Calculated properties

According to DFT (r2SCAN), a Si dopant on an Al site complexed with a Te dopant on an As site in AlAs (charge 0, atom: Te with 3 Al at 2.63 to 2.64 Å, part of the defect) has a QTAIM atomic charge of Te in the ground state of -1.33 e.